Relaxed structures from a DFT study of one Cd atom on free-standing monolayer 1H-WSe2 with a vacancy of one W and three of its Se neighbours (cut from the upper face)

They can include metastable forms and reference structures, such as a clean host or a free molecule. Learned potentials proposed many of the starting structures, and made any amorphous part.

A slab (CdSe51W26), relaxed in r2SCAN+rVV10:
78
Lattice="14.8463 8.5715 0 -14.8463 8.5715 0 0 0 17" pbc="T T F"
Se -3.327 1.921 6.748
Se -1.675 4.796 6.792
Se 1.698 4.806 6.806
Se 9.855 7.623 6.792
Se -11.536 10.404 6.849
Se -3.313 13.27 6.806
Se 0.068 13.358 6.848
Se 0.053 1.858 6.878
Se 4.948 4.749 6.885
Se -8.255 4.765 6.939
Se -4.96 4.754 6.906
Se -9.916 7.59 6.897
Se -6.606 7.604 6.92
Se -3.311 7.624 6.893
Se 0.005 7.644 6.873
Se 3.312 7.639 6.897
Se 6.588 7.626 6.893
Cd -13.768 7.952 6.884
Se -8.256 10.46 6.896
Se -4.96 10.455 6.897
Se -1.64 10.483 6.885
Se 1.66 10.491 6.896
Se 4.958 10.49 6.92
Se 8.249 10.489 6.906
Se -6.618 13.316 6.873
Se 3.315 13.365 6.897
Se -1.58 16.169 6.885
W -1.631 2.859 8.357
W 1.634 2.906 8.4
W 11.554 8.554 8.358
W -1.699 14.272 8.401
W -4.892 2.824 8.533
W 4.924 2.842 8.542
W -3.279 5.702 8.541
W 0.006 5.692 8.489
W 3.294 5.716 8.545
W 6.593 5.714 8.547
W -1.652 8.575 8.546
W 8.268 8.56 8.541
W -3.304 11.432 8.545
W 0.001 11.458 8.542
W -4.926 14.291 8.49
W -9.928 5.732 8.589
W -6.591 5.706 8.59
W -11.561 8.539 8.559
W -8.269 8.561 8.571
W -4.95 8.564 8.575
W 1.653 8.582 8.555
W 4.954 8.576 8.575
W -6.606 11.42 8.555
W 6.609 11.426 8.59
W 3.297 11.451 8.571
W 1.669 14.314 8.559
Se -13.509 7.801 9.946
Se -3.072 1.774 10.101
Se -1.595 4.658 10.132
Se 10.014 7.624 10.133
Se 3.158 1.914 10.171
Se -4.902 4.719 10.219
Se 1.604 4.711 10.162
Se 4.939 4.748 10.209
Se 8.275 4.781 10.187
Se -6.603 7.619 10.246
Se -3.282 7.598 10.221
Se -0.003 7.585 10.187
Se 3.29 7.611 10.226
Se 6.625 7.614 10.222
Se -8.277 10.483 10.222
Se -4.946 10.487 10.226
Se -1.643 10.491 10.209
Se 1.629 10.497 10.221
Se 4.946 10.48 10.246
Se 8.308 10.457 10.219
Se -3.278 13.397 10.162
Se 3.242 13.363 10.25
Se -0.078 13.45 10.172
Se -8.253 4.764 10.252
Se -9.951 7.653 10.25

A slab (CdSe51W26), relaxed in r2SCAN+rVV10:
78
Lattice="14.8463 8.5715 0 -14.8463 8.5715 0 0 0 17" pbc="T T F"
Cd 13.606 9.281 5.585
Se -3.295 1.902 7.951
Se -1.668 4.795 7.963
Se 1.684 4.78 7.987
Se -3.315 7.625 8.049
Se 0.002 7.633 8.043
Se 6.585 7.63 8.049
Se 9.86 7.618 7.963
Se -11.557 10.412 8.022
Se -6.61 13.324 8.043
Se -3.298 13.294 7.987
Se 0.051 13.374 8.022
Se -4.963 4.749 8.072
Se -8.27 4.775 8.101
Se 4.942 4.753 8.053
Se -9.94 7.608 8.067
Se -6.613 7.606 8.073
Se 3.306 7.639 8.053
Se -8.261 10.466 8.06
Se -4.963 10.46 8.053
Se -1.645 10.487 8.053
Se 1.652 10.493 8.06
Se 4.953 10.496 8.073
Se 8.252 10.495 8.072
Se 3.288 13.376 8.067
Se 0.062 1.661 8.417
Se -1.408 16.259 8.417
W -1.645 2.904 9.563
W 1.688 2.934 9.639
W 11.509 8.544 9.563
W -1.697 14.215 9.639
W -4.892 2.824 9.711
W 4.922 2.844 9.714
W -6.598 5.711 9.748
W -3.287 5.712 9.707
W 0.004 5.686 9.672
W 3.289 5.728 9.713
W 6.592 5.721 9.707
W -11.551 8.581 9.745
W -8.265 8.564 9.729
W -4.957 8.565 9.73
W -1.659 8.574 9.707
W 1.652 8.581 9.716
W 4.95 8.582 9.729
W 8.256 8.562 9.707
W -6.605 11.422 9.716
W -3.316 11.43 9.713
W 3.297 11.447 9.729
W 6.601 11.43 9.748
W -0.002 11.458 9.714
W -4.922 14.296 9.672
W 1.639 14.285 9.745
W -9.943 5.74 9.752
Se -13.659 7.886 10.689
Se -3.079 1.777 11.305
Se -1.616 4.7 11.329
Se 9.968 7.621 11.329
Se 3.198 1.922 11.383
Se -4.914 4.728 11.382
Se -8.264 4.771 11.408
Se 1.618 4.756 11.365
Se 4.943 4.76 11.372
Se 8.266 4.78 11.352
Se -6.606 7.62 11.405
Se -3.293 7.607 11.382
Se -0.007 7.595 11.352
Se 3.294 7.624 11.388
Se 6.612 7.619 11.382
Se -9.951 7.664 11.415
Se -8.268 10.485 11.382
Se -4.955 10.479 11.388
Se -1.651 10.482 11.372
Se 1.632 10.489 11.382
Se 4.944 10.483 11.405
Se 8.294 10.463 11.382
Se -3.31 13.363 11.366
Se -0.065 13.412 11.383
Se 3.234 13.357 11.415

A slab (CdSe51W26), relaxed in r2SCAN+rVV10:
78
Lattice="14.8463 8.5715 0 -14.8463 8.5715 0 0 0 17" pbc="T T F"
Se -1.659 4.747 6.765
Se 4.921 4.731 6.83
Se -4.956 4.755 6.839
Se 1.663 4.762 6.781
Se -9.948 7.569 6.848
Se -3.304 7.619 6.832
Se -0.004 7.632 6.823
Se 3.295 7.616 6.838
Se 6.591 7.613 6.832
Se 9.902 7.624 6.767
Se -8.281 10.46 6.843
Se -4.954 10.471 6.839
Se -1.643 10.506 6.83
Se 1.642 10.502 6.843
Se 8.245 10.475 6.84
Se 11.547 10.469 6.787
Se -6.617 13.32 6.824
Se -3.298 13.311 6.781
Se 3.311 13.391 6.848
Se 0.061 1.727 6.893
Se -6.613 7.61 6.851
Se -11.6 10.33 6.864
Se 4.944 10.482 6.851
Se 6.587 13.333 6.88
Se 0.093 13.441 6.864
Se -1.469 16.216 6.895
W -1.614 2.858 8.406
W 1.548 2.891 8.396
W 11.56 8.53 8.407
W -1.735 14.346 8.397
W 4.904 2.838 8.499
W -6.588 5.709 8.521
W -3.278 5.696 8.486
W -0.009 5.684 8.457
W 3.276 5.692 8.498
W 6.577 5.702 8.489
W 9.913 5.727 8.459
W -8.276 8.554 8.511
W -4.949 8.569 8.505
W -1.655 8.586 8.489
W 1.646 8.578 8.496
W 4.945 8.562 8.505
W 8.269 8.552 8.486
W -6.613 11.418 8.497
W -3.298 11.449 8.499
W 3.295 11.45 8.511
W 6.603 11.412 8.521
W 9.911 11.414 8.49
W -0.012 11.466 8.499
W -11.523 8.455 8.584
W 1.757 14.311 8.584
W 4.93 14.29 8.553
Cd 14.212 8.935 9.447
Se 3.15 1.898 10.12
Se -1.609 4.691 10.132
Se 1.582 4.712 10.142
Se 8.255 4.772 10.136
Se -0.011 7.597 10.135
Se 9.974 7.61 10.132
Se 11.625 10.425 10.119
Se -3.296 13.406 10.143
Se -0.074 13.454 10.121
Se 1.533 16.25 10.104
Se -4.918 4.742 10.164
Se 4.926 4.741 10.163
Se -9.884 7.628 10.235
Se -6.595 7.622 10.175
Se -3.286 7.604 10.156
Se 3.284 7.604 10.162
Se 6.612 7.605 10.156
Se 8.275 10.45 10.165
Se -8.283 10.48 10.16
Se -4.95 10.487 10.162
Se -1.649 10.495 10.163
Se 1.623 10.493 10.161
Se 4.942 10.461 10.175
Se 3.292 13.306 10.235
Se 6.615 13.317 10.192

A slab (CdSe51W26), relaxed in r2SCAN+rVV10:
78
Lattice="14.8463 8.5715 0 -14.8463 8.5715 0 0 0 17" pbc="T T F"
Se -1.659 16.159 6.718
Se 1.665 16.16 6.719
Se -3.254 1.898 6.829
Se 3.262 1.899 6.827
Se -1.668 4.88 6.796
Se 1.675 4.879 6.795
Se -9.828 7.596 6.83
Se 9.835 7.596 6.831
Se -8.21 4.743 6.94
Se 8.218 4.744 6.939
Se -4.935 4.753 6.94
Se 4.942 4.753 6.938
Se -3.316 7.659 6.947
Se 0.004 7.696 6.925
Se 3.324 7.659 6.947
Se -8.279 10.478 6.941
Se -1.651 10.501 6.938
Se 1.659 10.501 6.938
Se 8.287 10.478 6.942
Se -3.306 13.305 6.855
Se 0.004 13.316 6.874
Se 3.314 13.305 6.856
Se -6.59 7.621 6.956
Se 6.598 7.621 6.956
Se -4.968 10.481 6.957
Se 4.976 10.481 6.958
Se 0.003 1.722 7.11
W -1.551 3.029 8.395
W 1.559 3.028 8.394
W -11.578 8.435 8.356
W 11.585 8.434 8.358
W 0.004 5.727 8.525
W -4.924 14.293 8.546
W -1.687 14.325 8.458
W 1.694 14.326 8.459
W 4.932 14.294 8.546
W -4.862 2.825 8.567
W 4.87 2.825 8.565
W -6.576 5.71 8.613
W -3.27 5.723 8.586
W 3.277 5.723 8.585
W 6.583 5.71 8.612
W -8.286 8.563 8.594
W -4.959 8.585 8.628
W -1.659 8.606 8.604
W 1.667 8.606 8.604
W 4.967 8.585 8.628
W 8.293 8.563 8.594
W -6.628 11.422 8.615
W 6.636 11.422 8.616
W -3.304 11.462 8.599
W 0.004 11.456 8.591
W 3.311 11.462 8.6
Cd 0.002 16.576 9.223
Se -2.976 1.748 10.074
Se 2.984 1.748 10.073
Se -1.585 4.74 10.22
Se 1.593 4.739 10.219
Se 4.9 4.719 10.25
Se -10.034 7.62 10.191
Se 0.004 7.619 10.234
Se 10.04 7.619 10.191
Se -3.251 13.426 10.221
Se 3.258 13.427 10.221
Se 0.003 13.479 10.176
Se -4.892 4.719 10.251
Se -8.262 4.779 10.252
Se 8.269 4.778 10.251
Se -6.629 7.621 10.276
Se -3.292 7.62 10.273
Se 3.3 7.619 10.272
Se 6.636 7.621 10.276
Se -8.332 10.468 10.257
Se -4.955 10.506 10.281
Se -1.646 10.52 10.269
Se 1.654 10.52 10.269
Se 4.963 10.506 10.282
Se 8.34 10.467 10.258
